{"compound": "IrPtGe4", "space_group": "#141", "method": "PET-OMAD-S (machine-learned potential)", "volume [Å³/atom]": 17.4}
{"compound": "MgVRu2", "space_group": "#123", "system": "point defect Va_V^{0}, pure-element reservoirs, 32-atom supercell", "method": "PET-OMat-S (machine-learned potential)", "formation energy [eV]": 4.05}
{"compound": "SrLa2HfO6", "space_group": "R3", "system": "S substituting for O (next to 1 Hf, 2 La and 1 Sr), 1 in 18", "method": "B3LYP", "theoretical widest gap near the Fermi level [eV]": 5.314, "theoretical gap between filled and empty levels [eV]": 5.314}
{"compound": "BaH2TeO2F4", "space_group": "Pmn21", "system": "Bi substituting for Te, 1 in 4", "method": "HSE06", "substitution energy [eV]": 0.89}